Compound & System & Functional & Remark & ¹¹⁵In quadrupolar coupling constant C_Q [MHz] & Electric field gradient asymmetry parameter \\
\hline
amorphous InGaZnO$_{4}$ with a low mass density of 5.24 g cm⁻³ & In atom (neighbours O at 2.16, 2.18, 2.19 and 2.33 Å; H at 1.73 Å; nearest metal In at 3.16 Å; 1.73 Å from the defect) at interstitial H (charge -1; as H on metal; nearest metals In at 1.7 Å, Ga at 3.1 Å, Ga at 3.5 Å, Zn at 3.7 Å and Ga at 3.7 Å) & HSE06 on r2SCAN geometries & such values missed their lab check, which had only other elements; a learned potential made the glass; usually not the lowest form at this charge; the sign means little, as η is near 1 & -477 & 0.97 \\